Computed values

We ran DD-r2SCAN on a vacancy–gallium defect pair (V$_{\mathrm{In}}$–Ga$_{\mathrm{In}}$) in bixbyite In$_{2}$O$_{3}$ (at In sites with 6 O neighbors (average 2.19 Å) and 6 O neighbors (average 2.19 Å), spin moment 1 μB in the -2 charge state and 0 μB in the -3 charge state, with the -3 charge state in a metastable structure) (remark: one charge is never the lowest (negative U)) and found that its total mass-weighted distortion ΔQ (-2/-3) is 3.54 amu^½ Å and its max. atomic displacement, -2/-3 is 0.22 Å.